We ran PET-OMat-S (machine-learned potential) on the (100) surface of YAu (Cmcm) (7.4 Å film) and found that its specific surface energy is 0.99 J m-2.
We ran PET-OMat-S (machine-learned potential) on the (10-10) surface of GaCuU (No. 194) (11.9 Å thick layer) and found that its specific surface energy is 1.29 J m-2.
We ran LDA on the (100) surface of Ga₃In₂As₃Sb₂ (No. 44) (6.3 Å thick layer) (remark: doubtful: it includes the strain energy of another functional's geometry) and found that its specific surface energy is 0.64 J m-2.
When the (100) surface of AlAu₂Ti₅ (No. 139) (6.0 Å thick layer) is calculated with GGA-PBEsol, the specific surface energy is 1.93 J m-2.